{"compound": "bare W(110)", "system": "reaction WF6 → WF5* + F* at a full inhibitor layer of acetylacetone (enol) (bound by Hacac → C5H7O2* + ½ H2; 2.7 per nm²), 1.48 nm² cell, gas at 10 Pa", "method": "transition-state theory on rev-vdW-DF2//r²SCAN+rVV10", "remark": "not checked against measurements; the adsorbed precursor is ionized, so this holds only at about one per cell; the inhibitors move aside, over an unknown barrier; the top may be a constrained point on the way into the layer; with estimated vibrations", "log10 of the rate constant of the reaction from the adsorbed state in s⁻¹ (400 °C)": -1.5}
{"compound": "amorphous HfO2 with 6.7 OH per nm²", "system": "(cyclopentadienyl)tris(dimethylamido)hafnium adsorbed on a full inhibitor layer of CF3COOH (bound by CF3COOH + OH* → C2O2F3* + H2O; 4.2 per nm²), less one molecule per cell,, 1.19 nm² cell", "method": "r²SCAN+rVV10", "remark": "one patch of a glass that a learned potential made", "shortest distance from the molecule's H to the surface's Hf [Å]": 2.89, "height of the precursor's Hf above the undisturbed layer's top heavy atom [Å]": 0.6, "net Bader charge of the adsorbed molecule [e]": 0.08}
{"compound": "disordered RuO₂ layer on Ru(0001), with 3.8 OH per nm² (a model of ruthenium's native oxide)", "system": "bis(ethylcyclopentadienyl)ruthenium adsorbed on a full inhibitor layer of aniline (bound by aniline + OH* → C6H6N* + H2O; 3.8 per nm²), less one molecule per cell,, 1.57 nm² cell", "method": "transition-state theory on r²SCAN+rVV10", "remark": "not checked against measurements; one patch of a glass that a learned potential made; with estimated vibrations", "Arrhenius activation energy of molecular desorption (250 °C) [eV]": 1.17, "log10 of the prefactor of molecular desorption in s⁻¹ (250 °C)": 18.2, "log10 of the rate constant of molecular desorption in s⁻¹ (150 °C)": 4.3, "log10 of the rate constant of molecular desorption in s⁻¹ (250 °C)": 7.0, "log10 of the rate constant of molecular desorption in s⁻¹ (350 °C)": 8.8}
{"compound": "clean Ru(0001) surface", "system": "reaction Ru(EtCp)2 → C14H17Ru* + H* (by C-H scission; Ru(EtCp)2 = bis(ethylcyclopentadienyl)ruthenium) at a full inhibitor layer of p-toluidine (bound by toluidine → C7H8N* + ½ H2; 1.9 per nm²), less one molecule per cell,, 1.57 nm² cell, gas at 10 Pa", "method": "transition-state theory on r²SCAN+rVV10", "remark": "not checked against measurements; a higher saddle may lie on the way; with estimated vibrations", "Arrhenius activation energy of the reaction from the adsorbed state (250 °C) [eV]": 1.11, "log10 of the prefactor of the reaction from the adsorbed state in s⁻¹ (250 °C)": 13.1, "log10 of the rate constant of the reaction from the adsorbed state in s⁻¹ (250 °C)": 2.4, "log10 of the reverse rate constant in s⁻¹ (250 °C)": 4.8, "log10 of the reaction probability per collision (250 °C)": 0.0}
{"compound": "bare tetragonal W₂N(001) in the β-Mo₂N structure", "system": "reaction MoCl5 → MoCl4* + Cl*, 1.46 nm² cell", "method": "r²SCAN+rVV10", "remark": "not checked against measurements; its electronic state is in doubt; the slab has a lower form", "reaction energy (from the separated reactants to the adsorbed products, with the surface annealed) [eV]": -8.01}
{"compound": "methylated a-SiO₂ (SiOCH model) with 2.8 Si-CH₃ and 1.4 OH per nm²", "system": "reaction [C7H17NO2Si]H* + Ru(EtCp)2 → [C7H17NO2Si]Ru(EtCp)* + EtCpH (Ru(EtCp)2 = bis(ethylcyclopentadienyl)ruthenium) at a full inhibitor layer of (3-aminopropyl)triethoxysilane (bound by APTES + H* → SiC7H18NO2* + C2H6O; 0.7 per nm²), 1.45 nm² cell", "method": "r²SCAN+rVV10", "remark": "an unconfirmed saddle; one patch of a glass that a learned potential made; the slab may have a lower form", "Bader charge of the reacting N atom at the transition state [e]": -1.05, "Bader charge of the reacting H atom at the transition state [e]": 0.28, "Bader charge of the reacting Ru atom at the transition state [e]": 0.80, "Bader charge of the reacting C atom at the transition state [e]": -0.13}
{"compound": "a-Si₃N₄ surface bearing 4.3 NH₂ groups and 4.3 NH groups per nm²", "system": "reaction N-H* + Ir(MeCp)(chd) → N-Ir(chd)* + MeCpH (Ir(MeCp)(chd) = (1,3-cyclohexadiene)(methylcyclopentadienyl)iridium), 1.16 nm² cell", "method": "rev-vdW-DF2//r²SCAN+rVV10", "remark": "r2SCAN+rVV10 missed its lab check on barriers; a higher saddle may lie on the way; its edge-sharing tetrahedra may be unusually reactive; one patch of a glass that a learned potential made; the slab has a lower form", "activation barrier (from the adsorbed state) [eV]": 1.76, "transition-state energy (relative to the separated reactants) [eV]": 0.94}
{"compound": "bare TiN(100) surface", "system": "dicarbonyl(cyclopentadienyl)(ethyl)ruthenium adsorbed on a full inhibitor layer of aniline (bound by aniline → C6H6N* + ½ H2; 4.5 per nm²), 1.78 nm² cell", "method": "r²SCAN+rVV10", "shortest distance from the molecule's C to an inhibitor's H [Å]": 2.65, "height of the precursor's Ru above the undisturbed layer's top heavy atom [Å]": 3.5, "net Bader charge of the adsorbed molecule [e]": -0.01}
{"compound": "a-MoO₃ with 4.1 OH/nm² (Mo native oxide model)", "system": "reaction O-H* + MoCl5 → O-MoCl4* + HCl at a full inhibitor layer of (dimethylamino)trimethylsilane (bound by SiMe3(NMe2) + H* → SiC3H9* + C2H7N; 2.7 per nm²), 1.46 nm² cell, gas at 10 Pa", "method": "transition-state theory on rev-vdW-DF2//r²SCAN+rVV10", "remark": "not checked against measurements; a product has no bond to the surface, and might desorb; a surface atom is drawn up, over an unknown barrier; an electron may have moved between the precursor and the surface; from a constrained structure, not a true saddle; its electronic state is in doubt; may be too low, as electrons probably enter the slab's coarsely sampled conduction band; one patch of a glass that a learned potential made; the true top may be higher; with estimated vibrations", "log10 of the net rate per site in s⁻¹, ignoring competing reactions (250 °C)": 0.7, "log10 of the net rate per site in s⁻¹, ignoring competing reactions (400 °C)": 0.4, "log10 of the net rate per site in s⁻¹, ignoring competing reactions (550 °C)": 0.3}
{"compound": "wurtzite CoO(0001) with 5.7 bridging OH per nm² (a model of native cobalt oxide)", "system": "reaction HfCp2Me2 → Hf(C5H5)2Me* + Me* (HfCp2Me2 = bis(cyclopentadienyl)dimethylhafnium), 1.40 nm² cell", "method": "rev-vdW-DF2//r²SCAN+rVV10", "remark": "r2SCAN+rVV10 missed its lab check on barriers; a lower path may exist; this method nearly closes the oxide's gap", "activation barrier (from the adsorbed state) [eV]": 0.27, "transition-state energy (relative to the separated reactants) [eV]": -0.36}
{"compound": "distorted cubic TaN(100), bare", "system": "full inhibitor layer of 3-hexyne (bound by hexyne → C6H9* + ½ H2), 1.54 nm² cell, 3.2 molecules per nm²", "method": "r²SCAN+rVV10", "remark": "this method missed its lab check on layers' densities and losses; its electronic state is in doubt", "mean reaction energy per molecule [eV]": -2.18}
{"compound": "bare Mo(110) versus amorphous SiO2 with 4.1 OH per nm²", "system": "initial uptake of bis(cyclopentadienyl)dimethylhafnium with no inhibitor, precursor at 10 Pa", "method": "transition-state theory on rev-vdW-DF2//r²SCAN+rVV10 (no better than guessing on published processes)", "remark": "this method missed its lab check on sticking probabilities; first steps on ideal surfaces, not a film's selectivity; one patch of a glass that a learned potential made; the slab has a lower form; this approach missed its lab check on selectivity; uptake on Mo(110) may be too high", "log10 of the uptake rate on Mo(110) over that on SiO2 (150 °C)": 0.0, "log10 of the uptake rate on Mo(110) over that on SiO2 (250 °C)": 0.1, "log10 of the uptake rate on Mo(110) over that on SiO2 (350 °C)": 0.4}
{"compound": "clean Cu(111) surface", "system": "reaction Ru(tmm)(CO)3 → Ru(CO)3* + tmm* (Ru(tmm)(CO)3 = tricarbonyl(trimethylenemethane)ruthenium) at a full inhibitor layer of butanoic acid (bound by nPrCOOH → C4H7O2* + ½ H2; 6.1 per nm²), less one molecule per cell,, 1.48 nm² cell", "method": "r²SCAN+rVV10", "remark": "not checked against measurements; the inhibitors move aside, over an unknown barrier", "reaction energy (from the separated reactants to the adsorbed products) [eV]": 0.81}
{"compound": "Si(100)-(2×1), with one H on each dimer atom, carrying the product of Si-H* + Ru(C6H6)(chd) → Si-Ru(C6H6)(chd·H)*", "system": "reaction Ru(C6H6)(chd·H)* + H2 → Ru(chd·H)(H2)* + C6H6 (with the co-reactant's H-H bond parted), 1.18 nm² cell", "method": "r²SCAN+rVV10", "remark": "not checked against measurements; a higher saddle may lie on the way; a lower path may exist", "activation barrier (from the adsorbed state) [eV]": 0.94, "transition-state energy (relative to the separated reactants) [eV]": 0.87}
{"compound": "a-Al₂O₃ with 7.2 F/nm²", "system": "reaction F* + MoCl5 → Cl* + MoFCl4 at a full inhibitor layer of aniline (bound by aniline → aniline*; 0.9 per nm²), 1.11 nm² cell", "method": "HSE06-D3(BJ)//r²SCAN+rVV10", "remark": "not checked against measurements; from a constrained structure, not a true saddle; one patch of a glass that a learned potential made; the products lie above the transition state; the slab has a lower form", "transition-state energy (relative to the separated reactants) [eV]": -0.46, "shift of the transition-state energy by the inhibitor (inhibited less uninhibited surface, each at its best site) [eV]": 0.17}
{"compound": "a-Si₂N₂O (NH₂: 1.7 nm⁻², OH: 3.4 nm⁻², NH: 3.4 nm⁻²)", "system": "methoxo(methyl)bis(methylcyclopentadienyl)hafnium adsorbed, 1.18 nm² cell, gas at 10 Pa", "method": "transition-state theory on HSE06-D3(BJ)//r²SCAN+rVV10", "remark": "not checked against measurements; one patch of a glass that a learned potential made; the slab has a lower form", "log10 of the equilibrium fractional coverage by the intact molecule, ignoring reactions (250 °C)": -3.5}